LiBF4 (space group P3121, trigonal) | GW (G₀W₀@r2SCAN) | calculated band gap 14.38 eV